DFT results

With DFT (r2SCAN), we obtain for Pa4OsRh3 [Pmm2] a R at λ = 450 nm of 51 %, a R at λ = 550 nm of 52 %, a R at λ = 633 nm of 54 % and a R at λ = 650 nm of 54 %.

With DFT (r2SCAN), we obtain for MgHf3Co4 [R-3m] a R at λ = 450 nm of 49 %, a R at λ = 550 nm of 46 %, a R at λ = 633 nm of 48 % and a R at λ = 650 nm of 48 %.